HCOOH(ads) → CHOH(ads) + O(ads) on acetylacetonate-covered Ir(111) (1.9 ligands/nm²), 1.61 nm² cell, acac: acetylacetonate by RPBE//rev-vdW-DF2 (remark: the clean surface's cell may differ in width) → change in apparent activation energy relative to the clean surface, both measured from the gas phase 0.04 eV